When LiYCu2P2 (P-3m1) is calculated with GGA-PBEsol, the formation energy is -0.86 eV/atom. When ordered In₂Te₀.₅S₀.₅ (#38) is calculated with PET-MAD-S 1.6 (machine-learned potential), the volume is 27.9 Å³/atom. We ran HSE on Ni₂IrCoV₂Si₆ (#6) (1 + 1 superlattice) and found that its density is 6.539 g/cm³, its mean distance to the nearest neighbour is 2.327 Å, its lattice constant a is 6.647 Å, its lattice constant b is 3.826 Å, its lattice constant c is 6.764 Å and its β of the conventional cell is 109.4 °. We ran LDA on ordered TlKSe₀.₅S₀.₅ (#26) (1 + 1 superlattice) (remark: doubtful: it includes the strain energy of another functional's geometry) and found that its formation energy is -0.83 eV/atom. When antiperovskite TlTi₃N is calculated with GGA-PBEsol, the calculated band gap is 0.00 eV. We ran LAK on ordered CdSi₀.₅Ge₀.₅N₂ (#82) (3 + 3 superlattice) and found that its volume is 12.9 Å³/atom. We ran MS-B86bl on TiNb (P-6m2) (1 + 1 superlattice) and found that its volume is 17.8 Å³/atom. We ran r²SCAN on PbSnTe₂ (#129) (4 + 4 superlattice) and found that its volume is 33.6 Å³/atom. When NiCoIr₂Sc₄ (#166) (2 + 2 superlattice) is calculated with GGA-PBEsol, the density is 9.051 g/cm³, the mean distance to the nearest neighbour is 2.716 Å, the lattice constant a is 4.456 Å, the lattice constant c is 43.66 Å, the mean distance from Co to its 8 nearest neighbours is 2.722 Å and the mean distance from Ni to its 8 nearest neighbours is 2.735 Å. When Zr₃Pb (#139) is calculated with r²SCAN, the volume is 23.2 Å³/atom. We ran r²SCAN on Mg₂Ca₆CN (#123) (1 + 1 superlattice) and found that its calculated band gap is 0.00 eV. When Al₂ZnMg₂ (#10) is calculated with WC, the density of states within about 0.4 eV of the Fermi level is 0.407 states/eV per atom.